When an O vacancy holding one H in amorphous In-Hf-Zn oxide (In:Hf:Zn = 3:1:2) (charge -1, with H bonded to Hf at 1.94 Å, Hf at 1.97 Å, and 2.38 Å from the nearest O) is calculated with r2SCAN meta-GGA (remark: a learned potential made the glass; this method's wavenumbers just missed their lab check), the highest harmonic wavenumber of H is 1795 cm-1 and the Bader charge of H is -0.60 e.
When hydrogen interstitial defect in amorphous In-Al-Zn oxide of metal composition In:Al:Zn = 3:1:2 (charge -1, with H bonded to Zn at 1.70 Å, In at 2.03 Å, and 2.68 Å from the nearest O) is calculated with r2SCAN meta-GGA (remark: a learned potential made the glass; this method's wavenumbers just missed their lab check), the highest harmonic wavenumber of H is 1429 cm-1 and the Bader charge of H is -0.48 e.